Computed values

Task: estimate the PET-MAD-S 1.6+D3(BJ) (machine-learned potential) result for strontiofluorite (strontium fluoride).
Answer: maximum phonon frequency at Γ (simulation cell) 354.5 cm-1

Task: estimate the r2SCAN meta-GGA result for Ga3AsP2O12 (No. 5).
Answer: maximum phonon frequency at Γ (simulation cell) 1184 cm-1 and mixing energy relative to GaPO4 and GaAsO4 in the P3121 structure 1.066 meV/atom

Q: What does MACE-MPA-0 (machine-learned potential) give for ordered Al0.75Ga0.25Te0.5Se0.5 (No. 5)?
A: The maximum phonon frequency at Γ (simulation cell) is 319.9 cm-1.

Q: What does DFT (PBE) give for ZrSi2N4 (No. 6)?
A: The maximum phonon frequency at Γ (simulation cell) is 993.6 cm-1.

Task: estimate the PBE+U result for minrecordite (CaZnC2O6).
Answer: maximum phonon frequency at Γ (simulation cell) 1378 cm-1 and mixing energy relative to CaCO3 and ZnCO3 in the R-3c structure 1.108 meV/atom

Task: estimate the DFT (PBE) result for CuAu-I Al0.5Ga0.5As.
Answer: maximum phonon frequency at Γ (simulation cell) 358.8 cm-1 and mixing energy relative to GaAs and AlAs in the F-43m structure 2.815 meV/atom

Task: estimate the PET-OMat-S (machine-learned potential) result for Si5C3 (No. 215).
Answer: maximum phonon frequency at Γ (simulation cell) 682.6 cm-1 and ΔE_mix vs. Fd-3m Si and Fd-3m C 136.0 meV/atom

Q: What does DFT (PBEsol) give for Ba2TiSnO6 (Fm-3m)?
A: The maximum phonon frequency at Γ (simulation cell) is 740.8 cm-1.